Calculations on the In–N complex (In_Hf–N_O) in monoclinic hafnium dioxide [P2₁/c] (charge +3, spin 1/2, on the O site with 3 Hf at a mean 2.08 Å, about C1 symmetry, nucleus: Hf with 6 O at 2.06 to 2.16 Å and 1 N at 2.43 Å, 2.43 Å from the atom with the most spin) with PBEsol on HSE06 geometries yield a net spin within the atom's Voronoi cell of -0.002 electrons. Calculations on Ga on the Si site next to vanadium on the Si site in 4H-carborundum [P6₃mc] (4H polytype, charge -1, spin 1/2, on the hexagonal site of Si and the quasi-cubic site of Si, about Cs symmetry, nucleus: V with 4 C at 1.92 to 1.98 Å, part of the defect and with the most spin) with r2SCAN on HSE06 geometries yield a net spin within the atom's Voronoi cell of 0.981 electrons.